InAlSb2 (I-42d), Si substituting for Sb, 1 in 16 by PBEsol → length of lattice vector a 6.345 angstrom, c-axis lattice parameter 12.45 angstrom, average distance from the impurity site to the 4 nearest atoms 2.528 angstrom, relative change in mean atomic volume -1.583 %